Computed values

1. NaTe2O6 [Fd-3m]: r²SCAN (remark: without LO-TO splitting) top optical phonon 606 cm⁻¹
2. hexagonal lanthanum iridium silicide (LaIr₃Si₂) [#191]: PET-OMat-S (machine-learned potential) volume 17.1 Å³ per atom
3. tetragonal cesium tantalum niobium oxide (Cs₂TaNbO₆) [#123]: PBEsol volume 13.8 Å³ per atom
4. HfSnO4 [P21212]: r²SCAN energy of formation -2.88 eV per atom
5. orthorhombic Hf₃N₈Si₃ [#44]: r²SCAN lattice constant a 5.706 Å, lattice constant b 6.168 Å, lattice constant c 8.841 Å, density 7.811 g/cm³, mean distance to the nearest neighbour 1.866 Å, shortest distance from Hf to its first shell of neighbours 2.031 Å
6. monoclinic indium gallium aluminum arsenide (InGaAlAs₃) [#8]: PBE0@PBE theoretical smallest direct gap 1.617 eV
7. orthorhombic MgSeTeZn [#25], +0.5% biaxial strain parallel to (001): PBEsol theoretical band gap 1.22 eV
8. trigonal hafnium tungsten niobium carbide (HfW₄NbC₆) [#156]: PBEsol energy of formation -0.16 eV per atom
9. tetragonal copper aluminum oxide (CuAlO₂) [#123]: PBE+D3(BJ) density of states within about 0.2 eV of the Fermi level 0.263 states/eV per atom, mean Fermi velocity 1.791 10⁵ m/s
10. trigonal scandium gallium aluminum nitride (Sc₄Ga₃AlN₈) [#156]: PET-OMat-S (machine-learned potential) lowest optical phonon at the zone centre (negative if imaginary) 54.67 cm⁻¹
11. tetragonal strontium titanium tin oxide (Sr₂TiSnO₆) [#127]: rSCAN (remark: doubtful: it includes the strain energy of another functional's geometry) energy relative to the I4/m order -2.229 meV/atom
12. hexagonal ClK₄P [#187]: PET-MAD-S 1.6 (machine-learned potential) shear modulus (Hill average) 6.90 GPa, Young's modulus (Hill average) 18.04 GPa, elastic constant C11 33.34 GPa, elastic constant C12 25.99 GPa, elastic constant C13 3.23 GPa, elastic constant C33 21.68 GPa